At the PBEsol level, the rutile phase of TiO2 ((111) film strained 50% of the way to the lattice of RhO2, space group Imma, the ideal rutile cell's axes a ≤ b, single domain at 0 K and fixed strain) (remark: the same calculation in r2SCAN+rVV10 missed its lab check; undoped rutile TiO2 comes out much too soft) shows an out-of-plane εr between E = −1 and +1 MV/cm of 349, an induced polarization along the film normal at E = 1 MV/cm of 30.85 μC/cm2 and a dielectric energy storage density under a field of 1 MV/cm perpendicular to the film of 12.90 J/cm³.
According to PBEsol, aluminum- and tantalum-doped TiO2 anatase (2 Al and 2 Ta in place of titanium in 8 formula units) (energetically most favorable arrangement found, stress-free cell (C222), referred to ideal anatase axes with a ≤ b, mechanically clamped single-domain response at 0 K) (remark: the same calculation in r2SCAN+rVV10 missed its lab check) has a b-axis relative permittivity between −1 and +1 MV/cm of 33.1, an induced dielectric polarization P_ind (E ∥ b, 1 MV/cm) of 2.84 μC/cm2 and a stored energy density U under an electric field of 1 MV/cm along b of 1.41 J/cm³.
According to PBEsol, rutile TiO2 with 4 Al for Ti and 2 O vacancies in 12 formula units (lowest arrangement found, stress-free, space group Pmma, the ideal rutile cell's axes a ≤ b, single domain at 0 K and fixed strain) (remark: the same calculation in r2SCAN+rVV10 missed its lab check; undoped rutile TiO2 comes out much too soft) has a ΔD/(ε0 ΔE) along c between E = ±1 MV/cm of 44.8, a field-induced polarization at 1 MV/cm along the c axis of 3.87 μC/cm2 and an energy-storage density W at E = 1 MV/cm (E ∥ c) of 1.92 J/cm³.
According to PBEsol, a TiO2/SiO2 superlattice (anatase structure, (001) orientation) (2 and 2 cation planes in turn, stress-free, space group P21/m, the ideal anatase cell's axes a ≤ b, single domain at 0 K and fixed strain) (remark: the same calculation in r2SCAN+rVV10 missed its lab check) has an out-of-plane εr between E = ±1 MV/cm of 10.8, an out-of-plane polarisation induced by a field of 1 MV/cm of 0.87 μC/cm2 and an out-of-plane ESD at 1 MV/cm of 0.43 J/cm³.